First-principles data

Q: What does r²SCAN+rVV10 give for Y3La3CaSe8 [R-3m, rhombohedral]?
A: The plasma frequency is 3.88 eV, the √⟨v_F²⟩ is 7.39 ×10⁵ m/s, the ρλ is 25.3 ×10⁻¹⁶ Ω m², the smallest intraband plasma frequency is 3.77 eV, the maximum plasma energy ħω_p is 3.94 eV and the resistivity scaling figure of merit ρλ for the best axis is 24.8 ×10⁻¹⁶ Ω m².

Q: What does DFT-r2SCAN give for InCr5Se8 [F-43m]?
A: The plasma frequency is 0.34 eV, the √⟨v_F²⟩ is 2.21 ×10⁵ m/s and the spin polarisation of the current is -79 %.

Q: What does DFT-r2SCAN give for Ti4Co2Pt3 [P-3m1]?
A: The plasma frequency is 2.04 eV, the √⟨v_F²⟩ is 2.19 ×10⁵ m/s, the ρλ is 27.9 ×10⁻¹⁶ Ω m², the smallest intraband plasma frequency is 1.80 eV, the maximum plasma energy ħω_p is 2.45 eV and the resistivity scaling figure of merit ρλ for the best axis is 19.1 ×10⁻¹⁶ Ω m².

Q: What does DFT-r2SCAN give for Sn3Pd4MgBa2 [P-4m2, tetragonal]?
A: The plasma frequency is 3.80 eV, the √⟨v_F²⟩ is 4.75 ×10⁵ m/s, the ρλ is 17.4 ×10⁻¹⁶ Ω m², the smallest intraband plasma frequency is 2.94 eV, the maximum plasma energy ħω_p is 4.16 eV and the resistivity scaling figure of merit ρλ for the best axis is 14.4 ×10⁻¹⁶ Ω m².

Task: estimate the DFT-r2SCAN result for Rh3YB2 [P6/mmm, hexagonal].
Answer: plasma frequency 4.75 eV, √⟨v_F²⟩ 5.58 ×10⁵ m/s, ρλ 13.0 ×10⁻¹⁶ Ω m², smallest intraband plasma frequency 2.92 eV, maximum plasma energy ħω_p 7.11 eV and resistivity scaling figure of merit ρλ for the best axis 6.21 ×10⁻¹⁶ Ω m²

Task: estimate the DFT-r2SCAN result for Co4Hf4Si7 [I4/mmm, tetragonal].
Answer: plasma frequency 2.10 eV, √⟨v_F²⟩ 2.48 ×10⁵ m/s, ρλ 31.5 ×10⁻¹⁶ Ω m², smallest intraband plasma frequency 1.70 eV, maximum plasma energy ħω_p 2.75 eV and resistivity scaling figure of merit ρλ for the best axis 19.9 ×10⁻¹⁶ Ω m²

Task: estimate the DFT-r2SCAN result for Co2YLaSi4 [Pm, monoclinic].
Answer: plasma frequency 3.35 eV, √⟨v_F²⟩ 4.34 ×10⁵ m/s, ρλ 19.9 ×10⁻¹⁶ Ω m², smallest intraband plasma frequency 2.57 eV, maximum plasma energy ħω_p 4.05 eV and resistivity scaling figure of merit ρλ for the best axis 14.0 ×10⁻¹⁶ Ω m²

Task: estimate the DFT-r2SCAN result for PdHf3 [P4/mmm, tetragonal].
Answer: plasma frequency 3.89 eV, √⟨v_F²⟩ 3.69 ×10⁵ m/s, ρλ 12.7 ×10⁻¹⁶ Ω m², smallest intraband plasma frequency 3.78 eV, maximum plasma energy ħω_p 3.95 eV and resistivity scaling figure of merit ρλ for the best axis 12.4 ×10⁻¹⁶ Ω m²

Task: estimate the DFT-r2SCAN result for Ni2FeTi3 [P4/mmm, tetragonal].
Answer: plasma frequency 4.61 eV, √⟨v_F²⟩ 3.64 ×10⁵ m/s, ρλ 8.94 ×10⁻¹⁶ Ω m², smallest intraband plasma frequency 3.71 eV, maximum plasma energy ħω_p 5.00 eV and resistivity scaling figure of merit ρλ for the best axis 7.65 ×10⁻¹⁶ Ω m²

Task: estimate the DFT-r2SCAN result for GaIrMnCr [F-43m, cubic].
Answer: plasma frequency 4.13 eV, √⟨v_F²⟩ 4.72 ×10⁵ m/s, ρλ 14.9 ×10⁻¹⁶ Ω m² and spin polarisation of the current 77 %

Q: What does DFT-r2SCAN give for Zn5Au5Cu2 [C2/m, monoclinic]?
A: The plasma frequency is 7.46 eV, the √⟨v_F²⟩ is 11.4 ×10⁵ m/s, the ρλ is 10.4 ×10⁻¹⁶ Ω m², the smallest intraband plasma frequency is 7.06 eV, the maximum plasma energy ħω_p is 7.67 eV and the resistivity scaling figure of merit ρλ for the best axis is 9.70 ×10⁻¹⁶ Ω m².

Task: estimate the DFT-r2SCAN result for CaCu3In2 [Cmcm].
Answer: plasma frequency 4.66 eV, √⟨v_F²⟩ 6.36 ×10⁵ m/s, ρλ 15.9 ×10⁻¹⁶ Ω m², smallest intraband plasma frequency 4.22 eV, maximum plasma energy ħω_p 5.08 eV and resistivity scaling figure of merit ρλ for the best axis 14.0 ×10⁻¹⁶ Ω m²

Task: estimate the DFT-r2SCAN result for ZnNi4Sc [F-43m, cubic].
Answer: plasma frequency 4.02 eV, √⟨v_F²⟩ 3.67 ×10⁵ m/s and ρλ 11.5 ×10⁻¹⁶ Ω m²

Task: estimate the DFT-r2SCAN result for Pd6Sr3As4P2 [Immm, orthorhombic].
Answer: plasma frequency 3.86 eV, √⟨v_F²⟩ 5.53 ×10⁵ m/s, ρλ 19.1 ×10⁻¹⁶ Ω m², smallest intraband plasma frequency 2.32 eV, maximum plasma energy ħω_p 4.88 eV and resistivity scaling figure of merit ρλ for the best axis 12.9 ×10⁻¹⁶ Ω m²

Task: estimate the DFT-r2SCAN result for AuPt3Sc4 [R-3m, rhombohedral].
Answer: plasma frequency 5.41 eV, √⟨v_F²⟩ 6.37 ×10⁵ m/s, ρλ 11.4 ×10⁻¹⁶ Ω m², smallest intraband plasma frequency 5.35 eV, maximum plasma energy ħω_p 5.45 eV and resistivity scaling figure of merit ρλ for the best axis 11.3 ×10⁻¹⁶ Ω m²

Q: What does DFT-r2SCAN give for NdCuSb2 [P4/nmm]?
A: The plasma frequency is 4.89 eV, the √⟨v_F²⟩ is 8.40 ×10⁵ m/s, the ρλ is 20.5 ×10⁻¹⁶ Ω m², the smallest intraband plasma frequency is 1.84 eV, the maximum plasma energy ħω_p is 5.85 eV and the resistivity scaling figure of merit ρλ for the best axis is 14.9 ×10⁻¹⁶ Ω m².